gaseous Rh(Me-amd)(CO)2, 10 Pa in 100 Pa of N2, Me-amd: N,N'-dimethylacetamidinate; unimolecular rate theory on CCSD(T)//PBE0-D3(BJ) (remark: the same calculation in ωB97M-V missed its lab check on main-group rates); lg(k_upper / s⁻¹) at 300 °C, one-step unimolecular decomposition, sum over channels: -1.1; lg(k_upper / s⁻¹) at 400 °C, one-step unimolecular decomposition, sum over channels: 1.8
corundum (Al2O3), Y_Al-V_O, charge -1, spin 1/2, about C1 symmetry, nucleus: Y with 7 O at 2.12 to 2.99 Å, part of the defect and with the most spin; DD-PBE0 on HSE06 geometries; local spin population from Voronoi analysis: 0.364 electrons